Simulation summary

r2SCAN+D3(BJ) predicts that WZ GaAs has an E − EZB of 11.79 meV/atom.